{"formula": "C10H10Br2N6O2Zn", "sg": "P21/m", "xc": "r2SCAN+rVV10 shifted to the HSE06 gap", "nb(589 nm)": 1.75, "n (λ = 589 nm, E at 22° to a)": 1.80, "principal index of refraction at λ = 589 nm with vibration direction 38° from c": 2.04}
{"formula": "GaSn2Sb", "sg": "#122", "xc": "r2SCAN+rVV10", "N(EF) including spin-orbit coupling [per eV per atom]": 0.004}